compound & space group & case & experiment & method & remark & result \\
\hline
Ga1 Mn3 & P6̄m2, #187 & - & Ga1 Mn3 (D0_22, I4/mmm): ordered moment 3.29 μB (for Mn, 2b site, total magnitude, tilted 21 deg from c-axis, neutron diffraction) & r2SCAN & doubtful & near-Fermi-level density of states (DOS, window half-width ≈ 0.4 eV) 0.977 states/eV per atom; spin polarisation of the electronic states near the Fermi level -1.98 %; maximum local spin moment 2.216 μB \\
Ti6BSi2 & P-62m & neutral B-on-Si antisite, 27-atom cell & - & PBE & - & near-Fermi-level density of states (DOS, window half-width ≈ 0.4 eV) 0.798 states/eV per atom \\
NiAl (nickel monoaluminide) & R3̄m, #166 & - & NiAl (CsCl structure, Pm-3m): band gap 0 eV (metallic, no gap) & revPBE & - & computed VBM–CBM gap 0.0 eV \\
Hf1 N2 Nb1 & P3̄m1, #164 & - & - & PET-OMat-S (machine-learned potential) & - & volume 11 A^3/atom \\
ordered Ba₀.₅Sr₀.₅Hf₀.₅Zr₀.₅O₃ & I4̄, #82 & - & - & PBE & - & orientationally averaged electronic relative permittivity ε_r,∞ 4.628; directionally averaged long-wavelength refractive index 2.151; optical anisotropy Δn (n_e − n_o) 0.022 \\
Ag1 Al6 & C2/m, #12 & (100) face, thickness t = 13.0 Å & - & PBE & doubtful: it includes the strain energy of another functional's geometry & surface formation energy 1.0 J/m2 \\
Bi1 Sb3 Se3 Te3 & P1, #1 & neutral vacant Sb site (VSb) (next to 4 Se and 2 Te), 30-atom host supercell, chemical potentials taken from the elemental phases & - & r2SCAN & doubtful: it includes the strain energy of another functional's geometry & E_form 1.1 eV \\
ordered CuIn₀.₅Al₀.₅O₂ & P3̄m1, #164 & - & - & MACE-MPA-0 (machine-learned potential) & - & lowest Γ-point phonon frequency excluding acoustic modes (imaginary reported as negative) 48.40 1/cm \\